First-principles data

HfVCr4 (P-3m1) / DFT (PBE) / formation energy: 0.00 eV atom⁻¹
Sn<sub>3</sub>Sb (Pmmm) / DFT-LDA / atomic volume: 27.3 Å3/atom
layered LiNiO<sub>2</sub>, (0001) plane strained biaxially by +0.8% / DFT (PBEsol) / perpendicular strain ε<sub>⊥</sub> along the (0001) normal: -0.562 %
HgSe<sub>2</sub> (Pa-3) / PET-OMAD-S (machine-learned potential) / atomic volume: 25.0 Å3/atom
FeCoO2 (P3m1), -0.75% uniaxial strain along [0001] / DFT (PBEsol) / magnetic moment per atom: 1.74 Bohr magnetons per atom
HTaS<sub>3</sub> (R3m), at 2 gigapascals / AM05 / mean density of states in a window of roughly ±0.2 eV centred on E<sub>F</sub>: 0.401 states/eV per atom
ordered Hf<sub>0.75</sub>Zr<sub>0.25</sub>N (Imm2) / rVV10 (remark: doubtful: it includes the strain energy of another functional's geometry) / formation energy: -1.74 eV atom⁻¹
ordered Cd<sub>0.75</sub>Zn<sub>0.25</sub>S<sub>0.75</sub>Se<sub>0.25</sub> (R3m) / RPBE / computed bandgap: 1.31 eV
Sc<sub>2</sub>Ti<sub>2</sub>O<sub>7</sub> (C2/m) / r2SCAN meta-GGA / shortest Sc–neighbor distance in the first coordination shell: 2.055 Å / longest center-to-vertex distance in the Sc coordination polyhedron: 2.173 Å
TaWMo<sub>2</sub>N<sub>2</sub> (P2<sub>1</sub>/m), +3% axial strain in the [100] direction / SevenNet-0 (machine-learned potential) / atomic volume: 12.5 Å3/atom
alpha-quartz SiO<sub>2</sub> (P3<sub>2</sub>21) / rigid-ion Morse (force field) / frequency of the lowest Γ-point optical mode (negative values denote imaginary frequencies): 166.2 cm-1
MnFePtNi (Pmm2) / MACE-MPA-0 (machine-learned potential) / formation energy: -0.16 eV atom⁻¹